Simulation summary

| Compound | Case | Method | Remark | Result |
|---|---|---|---|---|
| gaseous Mo(C6H6)(CO)2 | name: (benzene)dicarbonylmolybdenum | ωB97X-D3(BJ) | - | shortest central atom–ligand distance d(Mo–C) 1.987 Å; longest Mo–C distance from the central atom to a ligand 2.298 Å; C-Mo-C bond angle 89 deg; C-Mo-C6H6 angle 125 degrees |
| gaseous Mo(CO)5(OH2) | - | PBE0-D3(BJ) | - | min. d(Mo-C) (central atom–ligand) 1.949 Å; maximum centre–ligand Mo–C bond distance 2.048 Å; r(Mo-O) between the central atom and the ligand 2.359 Å; partial charge on the central Mo from IAO population analysis 0.25 e; net Bader charge on the Mo center 1.34 e |
| gaseous MoCp(OH)2⁺ | singlet, cation of: (cyclopentadienyl)dihydroxomolybdenum | ωB97X-D3(BJ) | a ground state's spin is unsure | shortest central atom–ligand distance d(Mo–C) 2.256 Å; longest Mo–C distance from the central atom to a ligand 2.334 Å; Mo–O distance (center to ligand) 1.806 Å; smallest Cp–Mo–O bond angle 117 deg; largest Cg–Mo–O angle (Cg = Cp ring centroid) 121 deg; O-Mo-O bond angle 122 deg |
| gaseous Mo(CO)3(CNMe)⁺ | doublet, cation of: tricarbonyl(methyl isocyanide)molybdenum | ωB97X-D3(BJ) | - | shortest central atom–ligand distance d(Mo–C) 1.967 Å; longest Mo–C distance from the central atom to a ligand 2.180 Å; narrowest C–Mo–C angle 82 deg; ∠(C–Mo–C)_max 176 deg |
| gaseous Mo(CO)3(NH3)⁻ | doublet, anion of: amminetricarbonylmolybdenum | ωB97X-D3(BJ) | - | shortest central atom–ligand distance d(Mo–C) 1.896 Å; longest Mo–C distance from the central atom to a ligand 1.936 Å; interatomic distance d(Mo-N) 2.322 Å; narrowest C–Mo–C angle 83 deg; ∠(C–Mo–C)_max 86 deg; C-Mo-N bond angle (min.) 100 deg |
| gaseous Mo(CO)5 | name: pentacarbonylmolybdenum | ωB97X-D3(BJ) | - | shortest central atom–ligand distance d(Mo–C) 1.933 Å; longest Mo–C distance from the central atom to a ligand 2.055 Å; narrowest C–Mo–C angle 88 deg; ∠(C–Mo–C)_max 177 deg |
| gaseous MoCpBr2⁻ | triplet, anion of: dibromo(cyclopentadienyl)molybdenum | ωB97X-D3(BJ) | - | shortest central atom–ligand distance d(Mo–C) 2.190 Å; longest Mo–C distance from the central atom to a ligand 2.298 Å; Mo–Br distance (center to ligand) 2.539 Å; Br-Mo-Br bond angle 99 deg; min ∠(Br–Mo–Cp) 130 deg; widest Br-Mo-Cp bond angle 131 deg |
| gaseous MoCpCl(CO)⁺ | doublet, cation of: carbonylchloro(cyclopentadienyl)molybdenum | ωB97X-D3(BJ) | a ground state's spin is unsure | shortest central atom–ligand distance d(Mo–C) 2.041 Å; longest Mo–C distance from the central atom to a ligand 2.366 Å; interatomic distance d(Mo-Cl) 2.202 Å; C–Mo–Cl valence angle 94 deg; C–Mo–Cp bond angle 101 deg; Cl–Mo–Cp bond angle 164 deg |
| gaseous Mo(C2H4)(CO)2⁻ | doublet, anion of: dicarbonyl(ethylene)molybdenum | ωB97X-D3(BJ) | - | shortest central atom–ligand distance d(Mo–C) 1.865 Å; longest Mo–C distance from the central atom to a ligand 2.184 Å; C-Mo-C bond angle 81 deg; smallest C-Mo-C2H4 angle 105 degrees; largest C-Mo-C2H4 angle 111 degrees |
| gaseous MoCp2H⁻ | singlet, anion of: bis(cyclopentadienyl)hydridomolybdenum | ωB97X-D3(BJ) | - | shortest central atom–ligand distance d(Mo–C) 2.222 Å; longest Mo–C distance from the central atom to a ligand 2.293 Å; Mo–H distance (center to ligand) 1.722 Å; cyclopentadienyl–molybdenum–cyclopentadienyl angle 155 deg; smallest Cp–Mo–H bond angle 102 deg; largest Cg–Mo–H angle (Cg = Cp ring centroid) 103 deg |
| gaseous Mo(CO)2(CNMe)⁺ | doublet, cation of: dicarbonyl(methyl isocyanide)molybdenum | ωB97X-D3(BJ) | a ground state's spin is unsure | shortest central atom–ligand distance d(Mo–C) 1.949 Å; longest Mo–C distance from the central atom to a ligand 2.051 Å; narrowest C–Mo–C angle 80 deg; ∠(C–Mo–C)_max 89 deg |
| gaseous Mo(CO)3(CNMe)⁻ | doublet, anion of: tricarbonyl(methyl isocyanide)molybdenum | ωB97X-D3(BJ) | - | shortest central atom–ligand distance d(Mo–C) 1.911 Å; longest Mo–C distance from the central atom to a ligand 2.072 Å; narrowest C–Mo–C angle 86 deg; ∠(C–Mo–C)_max 168 deg |
| gaseous Mo(CO)5(N2) | - | PBE0-D3(BJ) | - | min. d(Mo-C) (central atom–ligand) 1.993 Å; maximum centre–ligand Mo–C bond distance 2.049 Å; r(Mo-N) between the central atom and the ligand 2.138 Å; partial charge on the central Mo from IAO population analysis 0.22 e; net Bader charge on the Mo center 1.34 e |
| gaseous Mo(C6H6)(CO)3 | name: (benzene)tricarbonylmolybdenum | ωB97X-D3(BJ) | - | shortest central atom–ligand distance d(Mo–C) 1.984 Å; longest Mo–C distance from the central atom to a ligand 2.323 Å; C-Mo-C bond angle 88 deg; C-Mo-C6H6 angle 127 degrees |
| gaseous MoCp2(OMe)2⁺ | doublet, cation of: bis(cyclopentadienyl)dimethoxomolybdenum | ωB97X-D3(BJ) | - | shortest central atom–ligand distance d(Mo–C) 2.323 Å; longest Mo–C distance from the central atom to a ligand 2.392 Å; shortest central atom–ligand distance d(Mo–O) 1.920 Å; longest Mo–O distance from the central atom to a ligand 1.932 Å; cyclopentadienyl–molybdenum–cyclopentadienyl angle 133 deg; smallest Cp–Mo–O bond angle 105 deg |
| gaseous MoMe(CO)2⁻ | triplet, anion of: dicarbonyl(methyl)molybdenum | ωB97X-D3(BJ) | a ground state's spin is unsure | shortest central atom–ligand distance d(Mo–C) 1.908 Å; longest Mo–C distance from the central atom to a ligand 2.273 Å; narrowest C–Mo–C angle 70 deg; ∠(C–Mo–C)_max 149 deg |
| gaseous MoCp2Me | name: bis(cyclopentadienyl)(methyl)molybdenum | ωB97X-D3(BJ) | - | shortest central atom–ligand distance d(Mo–C) 2.222 Å; longest Mo–C distance from the central atom to a ligand 2.339 Å; C–Mo–Cp bond angle 106 deg; cyclopentadienyl–molybdenum–cyclopentadienyl angle 148 deg |
| gaseous [MoEt5]2 | - | PBE0-D3(BJ) | a ground state's spin is unsure | min. d(Mo-C) (central atom–ligand) 2.117 Å; maximum centre–ligand Mo–C bond distance 2.143 Å; partial charge on the central Mo from IAO population analysis 1.12 e; net Bader charge on the Mo center 1.63 e; r(M···M) between the two central atoms 5.056 Å |
| gaseous MoCp(CO)3⁺ | singlet, cation of: tricarbonyl(cyclopentadienyl)molybdenum | ωB97X-D3(BJ) | - | shortest central atom–ligand distance d(Mo–C) 2.005 Å; longest Mo–C distance from the central atom to a ligand 2.371 Å; narrowest C–Mo–C angle 78 deg; ∠(C–Mo–C)_max 116 deg; min ∠(C–Mo–Cp) 113 deg; widest C-Mo-Cp bond angle 122 deg |
| gaseous MoMe(CO)2⁺ | triplet, cation of: dicarbonyl(methyl)molybdenum | ωB97X-D3(BJ) | - | shortest central atom–ligand distance d(Mo–C) 2.007 Å; longest Mo–C distance from the central atom to a ligand 2.035 Å; narrowest C–Mo–C angle 88 deg; ∠(C–Mo–C)_max 98 deg |
| gaseous Mo(CO)4(PMe3)⁺ | doublet, cation of: tetracarbonyl(trimethylphosphine)molybdenum | ωB97X-D3(BJ) | - | shortest central atom–ligand distance d(Mo–C) 1.994 Å; longest Mo–C distance from the central atom to a ligand 2.123 Å; interatomic distance d(Mo-P) 2.495 Å; narrowest C–Mo–C angle 90 deg; ∠(C–Mo–C)_max 177 deg; C-Mo-P bond angle (min.) 85 deg |
| gaseous Mo(C4H6)(CO)⁻ | doublet, anion of: (butadiene)(carbonyl)molybdenum | ωB97X-D3(BJ) | a ground state's spin is unsure | shortest central atom–ligand distance d(Mo–C) 1.871 Å; longest Mo–C distance from the central atom to a ligand 2.239 Å; C-Mo-C4H6 angle 103 degrees |
| gaseous MoCp(allyl)(CO) | name: (allyl)(carbonyl)(cyclopentadienyl)molybdenum | ωB97X-D3(BJ) | a ground state's spin is unsure | shortest central atom–ligand distance d(Mo–C) 1.961 Å; longest Mo–C distance from the central atom to a ligand 2.373 Å; C–Mo–Cp bond angle 119 deg; C-Mo-allyl angle 95 degrees; Cp-Mo-allyl angle 134 degrees |
| gaseous Mo(EtCp)(CO) | name: carbonyl(ethylcyclopentadienyl)molybdenum | ωB97X-D3(BJ) | - | shortest central atom–ligand distance d(Mo–C) 1.932 Å; longest Mo–C distance from the central atom to a ligand 2.340 Å; C-Mo-EtCp angle 120 degrees |
| gaseous MoCpF | name: (cyclopentadienyl)fluoromolybdenum | ωB97X-D3(BJ) | - | shortest central atom–ligand distance d(Mo–C) 2.170 Å; longest Mo–C distance from the central atom to a ligand 2.311 Å; interatomic distance d(Mo-F) 1.895 Å; ∠Cp–Mo–F 174 deg |
| gaseous Mo(EtCp)(NO) | name: (ethylcyclopentadienyl)(nitrosyl)molybdenum | ωB97X-D3(BJ) | a ground state's spin is unsure | shortest central atom–ligand distance d(Mo–C) 2.279 Å; longest Mo–C distance from the central atom to a ligand 2.404 Å; interatomic distance d(Mo-N) 1.771 Å; EtCp-Mo-N angle 131 degrees |
| gaseous Mo(iPrCp)H2 | name: dihydrido(isopropylcyclopentadienyl)molybdenum | ωB97X-D3(BJ) | - | shortest central atom–ligand distance d(Mo–C) 2.290 Å; longest Mo–C distance from the central atom to a ligand 2.389 Å; Mo–H distance (center to ligand) 1.750 Å; H-Mo-H bond angle 94 deg; H-Mo-iPrCp angle 128 degrees |
| gaseous MoCpEt(CO)3 | - | PBE0-D3(BJ) | - | min. d(Mo-C) (central atom–ligand) 1.968 Å; maximum centre–ligand Mo–C bond distance 2.377 Å; partial charge on the central Mo from IAO population analysis 0.58 e; net Bader charge on the Mo center 1.38 e |
| gaseous Mo(EtCp)2H | name: bis(ethylcyclopentadienyl)hydridomolybdenum | ωB97X-D3(BJ) | - | shortest central atom–ligand distance d(Mo–C) 2.220 Å; longest Mo–C distance from the central atom to a ligand 2.359 Å; Mo–H distance (center to ligand) 1.676 Å; EtCp-Mo-EtCp angle 160 degrees; EtCp-Mo-H angle 100 degrees |
| gaseous Mo(C6H6)(CO)⁺ | doublet, cation of: (benzene)(carbonyl)molybdenum | ωB97X-D3(BJ) | - | shortest central atom–ligand distance d(Mo–C) 2.057 Å; longest Mo–C distance from the central atom to a ligand 2.304 Å; C-Mo-C6H6 angle 125 degrees |
| gaseous MoMe6⁺ | doublet, in loosely held pieces, cation of: hexamethylmolybdenum | ωB97X-D3(BJ) | - | shortest Mo–C interatomic distance 2.013 Å |
| gaseous MoCp(CO)3⁻ | singlet, anion of: tricarbonyl(cyclopentadienyl)molybdenum | ωB97X-D3(BJ) | - | shortest central atom–ligand distance d(Mo–C) 1.932 Å; longest Mo–C distance from the central atom to a ligand 2.388 Å; narrowest C–Mo–C angle 88 deg; ∠(C–Mo–C)_max 89 deg; min ∠(C–Mo–Cp) 126 deg; widest C-Mo-Cp bond angle 127 deg |